## SiTe [R3m], temperature: 300
Boltzmann equation in r2SCAN+rVV10 results
remark: without scattering by electrons
mean lattice thermal conductivity in r2SCAN with dispersion forces at 300 K: 6.66 W/(m K)
lattice thermal conductivity in its worst direction at 300 K by the Boltzmann equation in r2SCAN: 5.36 W/(m K)
ratio of the best direction's lattice thermal conductivity to the worst's at 300 K by the Boltzmann equation in r2SCAN: 1.36

## CdGaSbTe [R3m], temperature: 300
Boltzmann equation in r2SCAN+rVV10 results
mean lattice thermal conductivity in r2SCAN with dispersion forces at 300 K: 6.99 W/(m K)
lattice thermal conductivity in its worst direction at 300 K by the Boltzmann equation in r2SCAN: 6.08 W/(m K)
ratio of the best direction's lattice thermal conductivity to the worst's at 300 K by the Boltzmann equation in r2SCAN: 1.22
mean width of the phonons, as a share of their frequency, at 300 K by the Boltzmann equation in r2SCAN: 1.27 %
share of the lattice thermal conductivity that is tunnelling between modes at 300 K by the Boltzmann equation in r2SCAN: 0.66 %

## MgHgSe2 [#122], temperature: 300
Boltzmann equation in r2SCAN+rVV10 results
mean lattice thermal conductivity in r2SCAN with dispersion forces at 300 K: 0.653 W/(m K)
lattice thermal conductivity in its worst direction at 300 K by the Boltzmann equation in r2SCAN: 0.61 W/(m K)
ratio of the best direction's lattice thermal conductivity to the worst's at 300 K by the Boltzmann equation in r2SCAN: 1.20
mean width of the phonons, as a share of their frequency, at 300 K by the Boltzmann equation in r2SCAN: 5.90 %
share of the lattice thermal conductivity that is tunnelling between modes at 300 K by the Boltzmann equation in r2SCAN: 18.12 %

## Ag2BeSnTe4 [#82], temperature: 300
Boltzmann equation in r2SCAN+rVV10 results
mean lattice thermal conductivity in r2SCAN with dispersion forces at 300 K: 1.58 W/(m K)
lattice thermal conductivity in its worst direction at 300 K by the Boltzmann equation in r2SCAN: 1.49 W/(m K)
ratio of the best direction's lattice thermal conductivity to the worst's at 300 K by the Boltzmann equation in r2SCAN: 1.08
mean width of the phonons, as a share of their frequency, at 300 K by the Boltzmann equation in r2SCAN: 3.02 %
share of the lattice thermal conductivity that is tunnelling between modes at 300 K by the Boltzmann equation in r2SCAN: 4.80 %

## Hf2GaC [P63/mmc], temperature: 300
Boltzmann equation in r2SCAN+rVV10 results
remark: without scattering by electrons; metallic, and in good metals electrons carry most of the heat; the lattice part leaves out scattering by electrons, so may be too high
mean lattice thermal conductivity in r2SCAN with dispersion forces at 300 K: 9.01 W/(m K)
lattice thermal conductivity in its worst direction at 300 K by the Boltzmann equation in r2SCAN: 6.96 W/(m K)
ratio of the best direction's lattice thermal conductivity to the worst's at 300 K by the Boltzmann equation in r2SCAN: 1.44

## Mg3CdTe4 [#215], temperature: 300
Boltzmann equation in r2SCAN+rVV10 results
mean lattice thermal conductivity in r2SCAN with dispersion forces at 300 K: 6.62 W/(m K)
lattice thermal conductivity in its worst direction at 300 K by the Boltzmann equation in r2SCAN: 6.62 W/(m K)
ratio of the best direction's lattice thermal conductivity to the worst's at 300 K by the Boltzmann equation in r2SCAN: 1.00
mean width of the phonons, as a share of their frequency, at 300 K by the Boltzmann equation in r2SCAN: 1.06 %
share of the lattice thermal conductivity that is tunnelling between modes at 300 K by the Boltzmann equation in r2SCAN: 1.45 %

## NaZn2AlS4 [#31], temperature: 300
Boltzmann equation in r2SCAN+rVV10 results
mean lattice thermal conductivity in r2SCAN with dispersion forces at 300 K: 4.38 W/(m K)
lattice thermal conductivity in its worst direction at 300 K by the Boltzmann equation in r2SCAN: 3.62 W/(m K)
ratio of the best direction's lattice thermal conductivity to the worst's at 300 K by the Boltzmann equation in r2SCAN: 1.43
mean width of the phonons, as a share of their frequency, at 300 K by the Boltzmann equation in r2SCAN: 1.94 %
share of the lattice thermal conductivity that is tunnelling between modes at 300 K by the Boltzmann equation in r2SCAN: 4.09 %

## Sc2GeTe4 [C2/m], temperature: 300
Boltzmann equation in r2SCAN+rVV10 results
mean lattice thermal conductivity in r2SCAN with dispersion forces at 300 K: 1.46 W/(m K)
lattice thermal conductivity in its worst direction at 300 K by the Boltzmann equation in r2SCAN: 1.08 W/(m K)
ratio of the best direction's lattice thermal conductivity to the worst's at 300 K by the Boltzmann equation in r2SCAN: 1.79
mean width of the phonons, as a share of their frequency, at 300 K by the Boltzmann equation in r2SCAN: 4.13 %
share of the lattice thermal conductivity that is tunnelling between modes at 300 K by the Boltzmann equation in r2SCAN: 12.04 %